Simulation summary

crystal, space group, system, method, remark, CBM depth below vacuum [eV]
Ga4AlN2P3 (11-20), "R3m, rhombohedral", 7.2 Å slab, LDA, -, 4.55
InSb5Se4Te5, Cm, "sheet, 1 layer", r²SCAN+D3(BJ), doubtful, 4.32